| Compound | System | Theory | Remark | Lowest-formation-energy charge state at the VBM of orthorhombic Hf<sub>0.5</sub>Zr<sub>0.5</sub>O<sub>2</sub> [e] | Stable charge state (E<sub>F</sub> at CBM of orthorhombic Hf<sub>0.5</sub>Zr<sub>0.5</sub>O<sub>2</sub>) [e] |
|---|---|---|---|---|---|
| O-vacancy defect near the Hf<sub>0.5</sub>Zr<sub>0.5</sub>O<sub>2</sub>(100) (orthorhombic)/SiO<sub>2</sub> (amorphous) interface | 2-coordinated site (all Si) in amorphous SiO<sub>2</sub>, 4.6 Å away from interface 2 | HISS | one site in one model; shallow levels aren't counted | 2 | 0.00 |
| H interstitial near the o-Hf<sub>0.5</sub>Zr<sub>0.5</sub>O<sub>2</sub>(100)/a-Al<sub>2</sub>O<sub>3</sub> interface | 2.5 Å from interface 2 in a-Al<sub>2</sub>O<sub>3</sub>, bonded to 1 O for q = +1 and to 2 Al for q = -1 | TASK | one site in one model; shallow levels aren't counted | 1 | -1 |